Computed values

At the DD-r2SCANH level, KMgBO3 [P213] shows a computed VBM–CBM gap of 8.81 eV.
According to r2SCAN+rVV10, Li3NbS4 [P-43m] has a computed VBM–CBM gap of 3.08 eV.